Within the study of adsorption in HSE06 (starting from r2SCAN's structures), a (311̄)-oriented Au₉Hf surface (space group C2/m) is found to have an adsorption energy of COOH by HSE06 of -1.37 eV, an adsorption energy of COOH less that of HCOO by HSE06 of 0.88 eV and an adsorption energy of HCOO by HSE06 of -2.25 eV. Within the study of adsorption in HSE06 (starting from r2SCAN's structures), the (0001) surface of Lu3Hf13AsTe31 (space group P3m1) is found to have an adsorption energy of COOH by HSE06 of -0.77 eV.